DFT results

r2SCAN run on HfPtZn (P-62m) finished: real part of the relative permittivity at 633 nm = 9.9, imaginary relative permittivity (2nk) at 633 nm = 18
r2SCAN run on Mg2Rh2Al (P4/mbm) finished: real part of the relative permittivity at 633 nm = 1.9, imaginary relative permittivity (2nk) at 633 nm = 15
r2SCAN run on BaAg4Sn6 (P-6m2) finished: real part of the relative permittivity at 633 nm = -17, imaginary relative permittivity (2nk) at 633 nm = 20
r2SCAN run on Zr7Ru3 (P63mc) finished: real part of the relative permittivity at 633 nm = 0.00, imaginary relative permittivity (2nk) at 633 nm = 31
r2SCAN run on CaLaIn (P63/mmc) finished: real part of the relative permittivity at 633 nm = -1.6, imaginary relative permittivity (2nk) at 633 nm = 22
r2SCAN run on Co2NiSi2 (Pmma) finished: real part of the relative permittivity at 633 nm = -3.2, imaginary relative permittivity (2nk) at 633 nm = 17
r2SCAN run on Sr2CaPd3As4 (P-4m2) finished: real part of the relative permittivity at 633 nm = -0.88, imaginary relative permittivity (2nk) at 633 nm = 6.0
r2SCAN run on Sc4RuCu3 (P4/mmm) finished: real part of the relative permittivity at 633 nm = -0.77, imaginary relative permittivity (2nk) at 633 nm = 11
r2SCAN+rVV10 run on Ca2La4Sb3N2 (I4/mmm) finished: real part of the relative permittivity at 633 nm = 10, imaginary relative permittivity (2nk) at 633 nm = 5.2
r2SCAN run on Ba2PtZn6 (P-3m1) finished: real part of the relative permittivity at 633 nm = -8.2, imaginary relative permittivity (2nk) at 633 nm = 16
r2SCAN run on La2MgAg3Ga4 (P-4m2) finished: real part of the relative permittivity at 633 nm = -5.9, imaginary relative permittivity (2nk) at 633 nm = 15
r2SCAN run on La2Zn17 (R-3m) finished: real part of the relative permittivity at 633 nm = -3.6, imaginary relative permittivity (2nk) at 633 nm = 37